DFT results

Task: estimate the r2SCAN result for an O atom (of a hydroxyl; neighbours Ga at 1.96 Å (which has 5 O), Zn at 2.07 Å (5 O), In at 2.55 Å (5 O); H at 1.000 Å; 1.0 Å from the defect) at interstitial H (charge -1; as a hydroxyl; nearest metals Ga at 2.6 Å, Zn at 2.6 Å, Zn at 2.8 Å, In at 2.9 Å and In at 3.1 Å) in amorphous InGaZnO4 (remark: such values missed their lab check; a learned potential made the glass; metals trap two of the electrons, and in HSE06 such forms are almost never as stable as charge +1).
Answer: quadrupole coupling C_Q of ¹⁷O -4.19 MHz and field-gradient asymmetry η 0.72